PBEsol predicts that Ru_{Co} (site 2 of 3) in YbCo₃ [R-3m, rhombohedral] (11.1% Ru) has a lattice constant c of 23.95 Å and a mean distance from the doped site to its 6 nearest neighbours of 2.457 Å.
r2SCAN predicts that Mn2Ga [I4/mmm] (remark: doubtful) has a lattice constant c of 8.770 Å.
r2SCAN predicts that Ga_{Au} (site 4 of 5) in Pt₃Au₁₂Ag [P4/mmm, tetragonal] (1 in 24) has a lattice constant c of 16.39 Å, a mean distance from the doped site to its 12 nearest neighbours of 2.834 Å and a change in volume per atom of -0.241 %.
r2SCAN gives Ta substituting for Ca (next to 6 Ge) in CaInGe [P63/mmc] (25% Ta) (remark: doubtful) a lattice constant c of 16.22 Å.
r2SCAN gives W_{Cr} in chromium(III) nitride [I4/m, tetragonal] (1 in 12) (remark: doubtful) a lattice constant c of 3.098 Å.
PBEsol gives Cl_{F} (site 3 of 3) in α-uranium tetrafluoride oxide (1 in 24) a lattice constant c of 5.996 Å, a mean distance from the doped site to its 2 nearest neighbours of 2.702 Å and a change in volume per atom of 4.026 %.
PBEsol predicts that Re_{V} in tetragonal scheelite bismuth orthovanadate (1 in 4) has a lattice constant c of 11.44 Å, a mean distance from the doped site to its 4 nearest neighbours of 1.844 Å and a change in volume per atom of 1.369 %.
PBEsol predicts that Ca₂CoO₃ [Immm, orthorhombic] (remark: doubtful) has a lattice constant c of 12.07 Å.
PBEsol gives Cu₃SbTe₄ [Fmm2, orthorhombic] a lattice constant c of 11.98 Å, a density of 6.295 g/cm³, a mean distance to the nearest neighbour of 2.570 Å and a mean distance from Sb to its 4 nearest neighbours of 2.839 Å.
PBEsol gives La_{Ba} in BaCeI₄ [C2/c, monoclinic] (1 in 4) (remark: doubtful) a lattice constant c of 7.347 Å.
r2SCAN gives Ni_{Co} (11-fold site) in MnCo₅Ge₃ [P6₃/mcm, hexagonal] (1 in 20) (remark: not the ground state; doubtful: the cells may differ in a second way, such as a distortion that only some of them made, so their differences needn't come from the stated change) a lattice constant c of 5.026 Å and a change in volume per atom of 0.737 %.
r2SCAN predicts that Sb_{Se} (site 1 of 2) in ScInSe₂ [R3m, rhombohedral] (1 in 26) (remark: doubtful: the cells may differ in a second way, such as a distortion that only some of them made, so their differences needn't come from the stated change) has a lattice constant c of 23.65 Å and a change in volume per atom of 1.788 %.
r2SCAN predicts that Ge_{Bi} (site 2 of 2) in ordered K₀.₅Na₀.₅BiTi₂O₆ [Amm2, orthorhombic] (1 in 4) (remark: doubtful: two programs disagree under PBEsol) has a lattice constant c of 8.680 Å.
PBEsol predicts that Zr_{Tl} in PbTl₂OsO₆ [R-3, rhombohedral] (1 in 6) has a lattice constant c of 14.38 Å and a mean distance from the doped site to its 6 nearest neighbours of 2.125 Å.
r2SCAN predicts that Sn_{Nb} in Nb₃Te₄ [P6₃/m, hexagonal] (1 in 12) has a lattice constant c of 3.774 Å, a mean distance from the doped site to its 8 nearest neighbours of 3.132 Å and a change in volume per atom of 4.683 %.
r2SCAN predicts that In_{Cd} (site 1 of 8) in ordered CdS₀.₇₅Se₀.₂₅ [R3m, rhombohedral] (1 in 24) (remark: doubtful: two programs disagree under PBEsol) has a lattice constant c of 82.49 Å.
r2SCAN+rVV10 gives Bi_{Se} (next to 3 As) in Sn₂As₂Se₅ [P-3m1, trigonal] (1 in 20) (remark: doubtful: the cells may differ in a second way, such as a distortion that only some of them made, so their differences needn't come from the stated change) a lattice constant c of 16.48 Å and a change in volume per atom of 2.276 %.
r2SCAN gives Cd_{Al} in YGa₄Al [Pmma, orthorhombic] (1 in 4) a lattice constant c of 8.873 Å, a mean distance from the doped site to its 12 nearest neighbours of 2.998 Å and a change in volume per atom of 1.574 %.
r2SCAN predicts that Mg_{Sn} (4-fold site) in ordered LaPd₂Sn₁.₅Ge₀.₅ [C222, orthorhombic] (1 in 9) has a lattice constant c of 10.55 Å, a mean distance from the doped site to its 4 nearest neighbours of 2.583 Å and a change in volume per atom of -0.777 %.
PBEsol gives Ta substituting for Ni in NiAl2O4 [I41/amd] (1 in 4) a lattice constant c of 8.167 Å, a mean distance from the doped site to its 4 nearest neighbours of 1.948 Å and a change in volume per atom of 2.913 %.
r2SCAN gives manganous oxide [P-62m, hexagonal] a lattice constant c of 2.886 Å, a density of 5.044 g/cm³, a mean distance to the nearest neighbour of 2.070 Å and a mean distance from Mn to its 3 nearest neighbours of 2.134 Å. Measurements on MnO (Fm-3m) find a density of 5.39 g/cm³ (single crystal, 298 K).
r2SCAN gives Pb2SeTe [Pm] a lattice constant c of 10.02 Å.
r2SCAN predicts that Ba_{Cs} in Cs₂AgF₅ [P4/mmm, tetragonal] (25% Ba) has a lattice constant c of 4.304 Å, a mean distance from the doped site to its 10 nearest neighbours of 2.868 Å and a change in volume per atom of -3.908 %.
r2SCAN predicts that Hg_{Al} (next to 9 Al and 3 Cu) in Ag₃Cu₂Al₃ [R3m, rhombohedral] (1 in 12) (remark: doubtful: two programs disagree under PBEsol) has a lattice constant c of 52.55 Å.